Computed values

Task: estimate the DFT-PBE result for a neutral Sn interstitial in SnSi3 (C2) (32-atom supercell).
Answer: DOS near EF (about ±0.4 eV) 0.255 states/eV per atom

Q: What does PET-MAD-S 1.6 (machine-learned potential) give for Au4Zn3Cd (R-3m)?
A: The elastic modulus C11 is 82.80 GPa, the elastic modulus C12 is 82.34 GPa, the elastic modulus C13 is 91.46 GPa, the elastic modulus C33 is 168.7 GPa, the elastic modulus C44 is 27.07 GPa and the maximum zone-centre vibrational frequency of the computational cell is 202.6 1/cm.

Task: estimate the DFT (LDA) result for a neutral As-site vacancy (site 2 of 4) in In2Al5As7 (I-4m2) (28-atom supercell) (remark: doubtful).
Answer: cell spin magnetic moment 0.000 Bohr magnetons and largest on-site spin moment 0.000 Bohr magnetons

Q: What does DFT (r2SCAN) give for SnGeO4 (P-42_1m)?
A: The a-axis lattice constant is 4.589 angstrom and the c lattice constant is 6.099 angstrom.

Task: estimate the DFT (LDA) result for a sheet of germanium selenide (GeSe).
Answer: calculated band gap 0.83 eV

Q: What does vdW-DF-C09 give for Si2GeO6 (C2)?
A: The calculated widest gap in the density of states around EF is 4.400 eV and the calculated gap between the highest occupied and lowest unoccupied levels is 4.400 eV.

Q: What does DFT (LDA) give for neutral C in an interstitial position in rock-salt scandium nitride (Fm-3m) (in the scandium-rich limit, using a cell of 32 atoms) (remark: doubtful: it includes the strain energy of another functional's geometry)?
A: The formation energy is 4.91 eV.

Q: What does DFT-PBEsol give for a neutral Si-on-N antisite defect in willemite-II silicon nitride (in the silicon-rich limit, using a cell of 28 atoms)?
A: The formation energy is 5.77 eV.